Calculated properties

PET-OMat-S (machine-learned potential) gives the neutral Rh vacancy in GaRhMn2 [F-43m] (relative to the pure elements, supercell of 32 atoms) (remark: not the ground state) a formation energy of 1.72 eV.

HSE06 hybrid DFT predicts that neutral antisite Al on the Mo sublattice in Al4Ir5Mo [P4/mmm] (relative to the pure elements, supercell of 40 atoms) (remark: doubtful: it includes the strain energy of another functional's geometry) has a formation energy of -0.20 eV.

r2SCAN meta-GGA gives neutral interstitial O in Al4NiCoIr2 [P4/mmm] (relative to the pure elements, supercell of 32 atoms) a formation energy of -1.33 eV.

rev-vdW-DF2 gives the neutral Zn vacancy (next to 7 Ca, 1 Sr and 6 Zn) in Zn6Ca5Sr [C2/m] (relative to the pure elements, supercell of 36 atoms) (remark: doubtful: it includes the strain energy of another functional's geometry) a formation energy of 0.85 eV.